Computed values

With r2SCAN meta-GGA, we obtain for a S-for-Cl substitution (site 4 of 8) in ordered Mg0.25Zn0.75Cl2 (#1) (1 out of 16) a net spin magnetisation per cell of 0.999 Bohr magnetons and a largest atomic spin magnetic moment of 0.549 Bohr magnetons.
With DFT-LDA, we obtain for the Ti3CN2(100) surface (#12) (4.5 Å thin film) a near-Fermi-level density of states (DOS, window half-width ≈ 0.2 eV) of 0.486 states/eV per atom.